Simulation summary

compound	space group	method	number of electrons in occupied 3d states per Mn atom	normalized first moment of the occupied Mn 3d projected density of states about EF [eV]	number of electrons in occupied 3p states per Al atom	normalized first moment of the occupied Al 3p projected density of states about EF [eV]
Mn2Al	I4/mmm	r2SCAN	5.8	-2.62	2.6	-3.70